Computed values

## atomic O adsorbed on α-cristobalite SiO2(101) with 4.9 Si-H per nm², coverage 0.61 per nm², reacted: OH (with H from the surface, on Si)
ωB97M-V//r2SCAN+rVV10 results
remark: not checked against measurements; other products may be lower
reactive adsorption energy from the gas (negative if exothermic): -6.40 eV